{"compound": "Ca3Bi2", "space_group": "No. 164", "method": "r²SCANh", "calculated smallest direct band-gap energy E_g,dir [eV]": 1.51, "volumetric mass density [g/cm^3]": 5.00}
{"compound": "AgSiAsS4", "space_group": "No. 4", "method": "r2SCAN", "magnetic moment per atom [μB per atom]": 0.00}
{"compound": "GaSiBr3", "space_group": "No. 11", "system": "gap: HSE06, wavelength: 589, thickness: 500", "method": "an independent-particle absorption spectrum (r²SCAN+rVV10, shifted to HSE06's gap)", "calculated blueshift of the optical absorption onset from the electronic band gap [eV]": 0.61, "spread in the absorption edge across light polarizations [eV]": 0.89, "α at λ = 589 nm [per μm]": 0.43, "theoretical maximum solar cell efficiency for a film 500 nm thick [%]": 10.4, "refractive index n (λ = 589 nm)": 2.27, "birefringence at 589 nm": 0.104}
{"compound": "MgSn", "space_group": "No. 123", "method": "r2SCAN", "enthalpy of formation [eV atom⁻¹]": -0.08}
{"compound": "Tl2PdBr5Cl", "space_group": "No. 8", "method": "HSE06", "calculated VBM–CBM gap [eV]": 1.26}
{"compound": "CaHfSiO5", "space_group": "P-1", "method": "PBE", "calculated smallest direct band-gap energy E_g,dir [eV]": 4.97}
{"compound": "Ti3Ni3BeP2", "space_group": "No. 189", "method": "r2SCAN", "volume [Å³/atom]": 12.0}
{"compound": "SrIr2B2", "space_group": "Fddd", "method": "PBE", "shear modulus [GPa]": 67.3, "elastic modulus (E) [GPa]": 178}
{"compound": "CsAu2As", "space_group": "No. 92", "method": "r2SCAN", "volumetric mass density [g/cm^3]": 6.98, "formation energy with respect to competing phases [meV/atom]": 36, "E_coh [eV atom⁻¹]": 3.01}
{"compound": "RhSCl", "space_group": "P-3m1", "method": "HSE06", "calculated VBM–CBM gap [eV]": 1.55}
{"compound": "Cs2BeAs2", "space_group": "C2/c", "method": "HSEsol", "calculated VBM–CBM gap [eV]": 1.85}
{"compound": "LiSb(BO3)2", "space_group": "R-3c", "method": "r2SCAN", "enthalpy of formation [eV atom⁻¹]": -2.19}
{"compound": "As2O3", "space_group": "P21/c", "method": "PBE", "calculated VBM–CBM gap [eV]": 4.08, "experiment": "As2O3 (monoclinic, P21/c): band gap 4.0 eV"}
{"compound": "Sr2SiH", "space_group": "No. 11", "method": "r2SCAN", "volume [Å³/atom]": 25.5}
{"compound": "LiBaInAs2", "space_group": "No. 119", "method": "HSEsol", "enthalpy of formation [eV atom⁻¹]": -0.93}
{"compound": "CdGaAlTe4", "space_group": "I-4", "method": "HSE06", "calculated smallest direct band-gap energy E_g,dir [eV]": 2.07}